Calculated properties

At the PBEsol on r2SCAN+rVV10 geometries level, a polar Pca2_1 Hf0.5Zr0.5O2(001) slab between the (110) faces of two molybdenum electrodes shorted together (bcc Mo strained to fit an ordered-alloy film of 8 cation layers, sharp interfaces, single domain, P defined relative to cubic fluorite, additional F incorporated at the top-electrode interface (1/2 per outermost cation)) (remark: not checked against measurements; such voltages were far off in lab checks, mostly with the wrong sign) shows a built-in potential difference at zero D field (electron SBH, top minus bottom) of 0.01 V.
According to PBEsol on r2SCAN+rVV10 geometries, a polar Pca2_1 Hf0.5Zr0.5O2(001) slab between the (110) faces of two tungsten electrodes shorted together (8 cation planes thick, ordered alloy, bcc W strained to fit the film, abrupt single-domain model, polarization counted from cubic fluorite, with Hf in place of all the outermost cations at its top interface) (remark: not checked against measurements; such voltages were far off in lab checks, mostly with the wrong sign) has a built-in potential difference at zero D field (electron SBH, top minus bottom) of -0.06 V.